{"formula": "gaseous MnBr(CO)2⁻", "case": "quartet, anion of: bromodicarbonylmanganese", "xc": "ωB97X-D3(BJ)", "remark": "a ground state's spin is unsure", "d(Mn–Br) [Å]": 2.418, "center–ligand internuclear distance R(Mn–C) [Å]": 1.906, "Br–Mn–C interatomic angle [degrees]": 142, "C–Mn–C angle [degrees]": 77}
{"formula": "gaseous MnBr(CO)2⁺", "case": "sextet, cation of: bromodicarbonylmanganese", "xc": "ωB97X-D3(BJ)", "d(Mn–Br) [Å]": 2.271, "center–ligand internuclear distance R(Mn–C) [Å]": 2.285, "narrowest Br–Mn–C angle [degrees]": 121, "maximum Br-Mn-C angle [degrees]": 123, "C–Mn–C angle [degrees]": 116}